Computed values

| crystal | space group | functional | ΔE_f [eV/atom] |
|---|---|---|---|
| CrSn8Ge7F48 | Fmmm, No. 69 | r2SCAN0 | -2.60 |
| Ba2Ag5Al5 | Amm2, No. 38 | DFT-r2SCAN | -0.31 |
| TiNbC2 | R-3m, No. 166 | DFT-r2SCAN | -0.84 |
| Ba2Bi2O5 | P21/c, No. 14 | r2SCAN+rVV10 | -2.16 |
| distorted infinite-layer CaFeO2 | - | r2SCAN+U | -2.35 |
| SrCeN2 | R-3m, No. 166 | r2SCAN+rVV10 | -1.46 |
| Ca2RhZn | P21/m, No. 11 | DFT-r2SCAN | -0.42 |
| ZrTiNi2 | Amm2 | DFT-r2SCAN | -0.39 |
| Ni3PdGe4 | P21/m, No. 11 | DFT-r2SCAN | -0.28 |
| Ba2ZnAs2 | Ibam, No. 72 | DFT-r2SCAN | -1.17 |
| PrCrF6 | Fm-3m | r2SCAN+U | -3.65 |
| Rh5CdGa4 | P4/mmm | DFT-r2SCAN | -0.66 |
| BaZn2(BO3)2 | P212121, No. 19 | DFT-HSE06 | -2.34 |
| Sc2OsSn | Fm-3m, No. 225 | r2SCAN+rVV10 | -0.48 |
| Mg2ScCr3S8 | R-3m, No. 166 | DFT-r2SCAN | -1.44 |
| CrZrSbO6 | P42nm, No. 102 | DFT-HSE06 | -2.38 |
| Be35IrO36 | P3m1, No. 156 | DFT-r2SCAN | -2.82 |
| GaTaO3 | C2/m, No. 12 | HSEsol | -2.26 |
| RbBa2As5 | Cmc21 | r2SCAN+rVV10 | -0.91 |
| Mg3Ga2S6 | R3, No. 146 | DFT-r2SCAN | -1.25 |
| Tm5Rh4Ge10 | P4/mbm, No. 127 | DFT-r2SCAN | -0.84 |
| Ni5Be4Zn | P4/mmm | DFT-r2SCAN | -0.42 |
| PbSn(BO3)2 | R-3 | DFT-HSE06 | -2.02 |
| Mg2Ge2As3P | C2, No. 5 | r2SCAN+rVV10 | -0.35 |